Crystal & Space group & Case & Theory & Remark & Result \\
\hline
Si0.5Ge0.5(100)-(2×1), with one F on each dimer atom & - & etch step F2(g) → F (on its neighbour Si and a further Si) + F (on its neighbour Si), with the surface's Si-Si parted (the first reaction of F2 near the Ge-Si dimer bond of (*Si)2(*SiF)GeF), at a site where one Ge atom starts bonded to F at 1.74, Si at 2.40, Si at 2.41, Si at 2.46 Å, 1.22 nm² cell & transition-state theory on HSE06-D3(BJ)//r2SCAN+rVV10 & r2SCAN+rVV10 missed its lab check on barriers; another bond may react more easily; one random arrangement of the alloy; the saddle may be that of another motion & log10 of the rate per vacant site in s⁻¹ for barrier crossing from the gas phase, 1 Torr and 25 °C 1.7; log10 of the rate per vacant site in s⁻¹ for barrier crossing from the gas phase, 1 Torr and 250 °C 2.4; log10 of the rate per vacant site in s⁻¹ for barrier crossing from the gas phase, 1 Torr and 600 °C 3.0 \\
aqueous [RuF3(OH)2(H2O)]⁻ & - & octahedral, triplet & ωB97M-V/SMD//B3LYP-D4 with 12 explicit outer waters & - & total IAO charge on the outer water molecules -0.15 e \\
monoclinic hafnium dioxide & P2_1/c & C_O, on the O site with 3 Hf neighbours at a mean 2.08 Å, net spin 0 μB at charge +4 and 1 μB at charge +3, in a metastable form at charge +3 & r2SCAN & it has rearranged away from the named sites; this method missed its lab check & E(+4/+3) - E_VBM 2.08 eV; E_CBM - E(+4/+3) 2.50 eV \\
solid Ga(C13H20N2O2)Cl (C13H20N2O2 has SMILES CC([O-])=CC(C)=NCCCN=C(C)C=C(C)[O-]) & - & molecular crystal, space group P-1, 2 formula units per primitive cell & rev-vdW-DF2 & - & average length of the Ga–Cl bonds 2.257 Å; average length of the Ga–O bonds 1.959 Å; average length of the Ga–N bonds 2.001 Å; nearest O–H distance between neighboring molecules 2.31 Å; nearest Cl–H distance between neighboring molecules 2.67 Å; nearest C–H distance between neighboring molecules 2.65 Å \\
Ru(0001)-(2×2)-O (0.25 ML, hcp sites) & - & reaction HfCl4 → HfCl3* + Cl*, 1.01 nm² cell & RPBE//r2SCAN+rVV10 & r2SCAN+rVV10 missed its lab check on barriers & surface reaction barrier starting from the adsorbed state 0.28 eV; ETS relative to the separated reactants -0.05 eV \\
Al(N(CH3)2)2Cl(ads) on Al3Ti(110) (Al termination) & - & - & rev-vdW-DF2 & this method missed its lab check & E_ads (negative if bound) -2.83 eV; E_f [Al(s)/CH4(g)/NH3(g)/HCl(g)/H2(g) references] -0.65 eV \\
wurtzite-type GaN with ytterbium substituted on 4.17% of the cation sites & - & stress-free, one quasi-random Ga46Yb2N48 cell, lowest unconstrained path found for polarization reversal in 48 formula units & r2SCAN+rVV10 & 4f levels left out & transition-state cell volume normalised by the number of cation sites 23.59 Å3; c/a ratio at the transition state 1.643; calculated energy band gap (at the transition state) 2.16 eV \\
clean GaAs (110) & - & reaction Al(CH3)3(g) → Al(CH3)2* + CH3* (dissociative adsorption; Al(CH3)2 goes to the Ga atom and CH3 to the As atom) at two top atoms that surface each other across a trough (bare Ga and bare As), 1.35 nm² cell & RPBE//r2SCAN+rVV10 & r2SCAN+rVV10 missed its lab check on barriers & barrier height referenced to the adsorbed state 2.04 eV; ETS relative to separated reactants 2.04 eV; Ea,rev 1.08 eV \\
beta-Si3N4 & P63/m & P on Si's site next to a vacancy of N, charge -1, spin 1/2, on the N site with 3 Si at a mean 1.74 Å, about C1 symmetry, nucleus: Si with 4 N at 1.73 to 1.74 Å, 5.03 Å from the atom with the most spin & HSE06 & this charge is never the stable one; the isotropic part lacks core polarization & ²⁹Si principal hyperfine coupling constant (smallest in magnitude) -45.9 MHz; ²⁹Si principal hyperfine coupling constant (intermediate in magnitude) -46.1 MHz; ²⁹Si A-tensor eigenvalue of greatest magnitude -53.5 MHz \\
bare amorphous InGaZnO4 & - & Cl atom (in ClH2Si; bonded to Si, and to Zn of the surface) of reacted SiH2Cl2 (split into ClH2Si (on O and Zn) and Cl (on Ga)), coverage 0.86 per nm² & HSE06 ΔSCF on r2SCAN+rVV10 geometries & not checked against measurements; one small patch, and a learned potential made the glass; other products may be lower & ΔEB(Cl 2p3/2) relative to Si-bonded Cl in SiH2Cl2 gas -0.24 eV \\
scission of surface-bound CHCHCHC into surface-bound CHCHC and CH on the Co/Si termination of CoSi(100) & - & - & rev-vdW-DF2 & this method missed its lab check & reaction barrier measured from the adsorbed reactant 1.50 eV \\
amorphous SiO2 with 4.1 OH per 100 Å² of surface & - & reaction [C4H7O2]* + Ru(EtCp)2 → EtCp* + [C4H7O2]Ru(EtCp) (Ru(EtCp)2 = bis(ethylcyclopentadienyl)ruthenium) at a full inhibitor layer of butanoic acid (bound by nPrCOOH + OH* → C4H7O2* + H2O; 3.4 per nm²), less one molecule per cell,, 1.45 nm² cell & HSE06-D3(BJ)//r2SCAN+rVV10 & not checked against measurements; one patch of a glass that a learned potential made; the slab has a lower form & reaction energy from the separated reactants to the adsorbed products 2.20 eV; reaction energy to the fully separated products, referenced to the separated reactants 2.77 eV \\
bare W(110) surface versus an amorphous Si3N4 surface with 4.3 NH2 per nm² and 4.3 NH per nm² & - & initial uptake of bis(tert-butylimido)bis(dimethylamido)molybdenum after the inhibitor acetylacetone (enol) (100 Pa; a full layer wherever it stays), precursor at 10 Pa & transition-state theory on rev-vdW-DF2//r2SCAN+rVV10 (no better than guessing on published processes) & this method missed its lab check on sticking probabilities; first steps on ideal surfaces, not a film's selectivity; one patch of a glass that a learned potential made; the limits are for a further step that takes 1 s or no time; the slab has a lower form; this approach missed its lab check on selectivity; uptake on W(110) is rough & lower bound on the orders of magnitude by which uptake is faster on W(110) than on Si3N4 at 350 °C -31.7; upper bound on log10 of the uptake-rate ratio, W(110) to Si3N4, at 350 °C -29.0 \\
H⁻ formation from gas-phase SiH(NH2)2⁻ by neutral loss of Si(NH2)2 & - & - & ωB97M-V//ωB97X-D3(BJ) & not checked against measurements & reaction energy for dissociation at 0 K 1.67 eV \\
O interstitial in amorphous In-Ga-Zn-O (In:Ga:Zn = 3:2:1) & - & at a site where it rests at charge 0 as a peroxide ion, with O bonded to In at 2.12 Å, In at 2.18 Å, and O bonded to In at 2.19 Å, In at 2.25 Å & DD-PBE0 & a learned potential made the glass; not checked against measurements, and a related check on crystals missed; one site in one model & E_CBM - E(0/-2) 0.97 eV; E(0/-2) - E_VBM 2.28 eV \\
the gas-phase dissociation AlCl3(OH2) → AlCl3 + H2O & - & - & B2GP-PLYP-D3(BJ)//ωB97X-D3(BJ) & not checked against measurements & BDE(0 K) 1.11 eV \\